crystal	symmetry	system	method	largest on-site spin moment [μB]
La2TiFeO6	R-3	+1% biaxial strain in the (0001) plane	MS2	0.001